With HSE06+D3(BJ), we obtain for an O vacancy in the interfacial region between an amorphous Al₂O₃ film and the SnO(001) substrate (6.1 Å into the amorphous Al2O3 from interface 2, at a site bonded to 3 Al) (remark: one site in one model; one charge is only metastable; not converged with the cell's size; this method missed its lab check) a thermodynamic charge-state transition energy (+1/0) from the valence band top of SnO of -0.02 eV, a thermodynamic transition level (+1/0), energy below the conduction band edge of SnO of 0.26 eV, an E(+1/0) − E_V, with E_V of amorphous Al₂O₃ of 3.35 eV and a depth of the (+1/0) defect level below the conduction band edge of amorphous Al₂O₃ of 2.09 eV.